{"compound": "(221) La₈GaAl₇O₂₄ surface", "space_group": "Pm3̄m, No. 221", "method": "r2SCAN", "surface formation energy [J/m2]": 2.05}